First-principles data

gas-phase DEA reaction GaFCl + e⁻ → GaCl⁻ + F
functional: ωB97M-V//ωB97X-D3(BJ)
remark: not checked against measurements
thermochemical threshold energy at 0 K: 2.85 eV

e + LaCl3 → Cl + LaCl2+ + 2e (dissociative ionization, gas phase)
functional: B2GP-PLYP-D3(BJ)//ωB97X-D3(BJ)
remark: not checked against measurements
thermochemical threshold energy at 0 K: 11.19 eV